First-principles data

Ir(CH₂CHCH₂)(CO)₂_ads on iridium (100) was studied in RPBE//rev-vdW-DF2 (remark: the same calculation in rev-vdW-DF2 missed its lab check), where its reaction energy to form it from solid iridium and gaseous CH₄, H₂O and H₂ equals 5.50 eV.